Simulation summary

- cubic FeSeS (space group P213): PET-OMat-S (machine-learned potential) formation energy from the elements -0.4 eV atom⁻¹